r²SCAN+rVV10 predicts that Sc<sub>2</sub>Sb<sub>3</sub>Te<sub>3</sub>I<sub>9</sub> [No. 157] has a magnetic moment of 0.00 μB/atom.